First-principles data

palladium (Pd) (Fm-3m) by HSE06+D3 → site-resolved spin magnetic moment of Pd 0.52 μ_B